Simulation summary

With revPBE, we obtain for a sheet of BiSb3TeSe5 (remark: doubtful: it includes the strain energy of another functional's geometry) a mixing energy relative to isostructural BiSb3Te6 and BiSb3Se6 sheets of 17.67 meV atom⁻¹.